Computed values

r2SCAN meta-GGA run on ZrRhAl5 (P4/mmm) finished: electronic DOS in a window of about ±0.2 eV centered on the Fermi energy = 0.294 states/eV per atom